Calculated properties

formula; symmetry; system; theory; result
Ti₂V₄O₉; #165; temperature: 300, grain: 50, mass of: Ti, mass: 150.0; Boltzmann equation in r2SCAN+U, with Ti's mass set to 150; "mean phonon Γ/ω at 300 K (r2SCAN+U BTE, atomic mass of one species altered) 1.25 %; fraction of κL due to wave-like tunneling at 300 K from the r2SCAN+U Boltzmann transport equation with one element's atomic mass altered 3.49 %; proportion of heat-carrying phonon scattering caused by 4-phonon interactions at 300 K (Peierls-Boltzmann equation, r2SCAN with a Hubbard U correction, one element assigned a different mass) 3.7 %; mean free path above which phonons carry half of the heat at 300 K (Boltzmann transport equation, r²SCAN+U, altered mass for one element) 164.9 nm"
Bi3SbO7; P-1; gap: HSE06; the Bethe-Salpeter equation (on r2SCAN's bands); "Bethe-Salpeter binding energy Eb of the first singlet exciton 0.332 eV; first bright exciton energy above S1 208 meV; splitting between the lowest singlet and the first non-dark singlet 56 meV; total oscillator strength f_tot of the first bright exciton 0.19 per nm³; oscillator strength of the first bright exciton along its strongest polarization direction 0.6 per nm³; energy of the lowest singlet exciton relative to the lowest triplet 81.9 meV"
Nb₂Fe₃Co; #194; -; r2SCAN, from the optical spectrum; ħω_p (Drude) 2.80 eV
Hf₄SiC₂; #63; -; r²SCAN; ΔEf -0.90 eV/atom